Computed values

Si at the Σ13 (31-40)[0001] symmetric tilt grain boundary in hcp Ru, substituting for Ru 0.9 Å from the boundary plane, one solute atom per 0.83 nm² by DFT-r2SCAN (remark: this method missed its lab check) => solute segregation energy, referenced to a substitutional site in bulk Ru (negative values favour segregation) -0.42 eV